Simulation summary

When the (001) orthorhombic RuCoAl surface in Cmcm, no. 63 (6.4 Å film) is calculated with PBEsol, the E_vac − EF is 4.83 eV.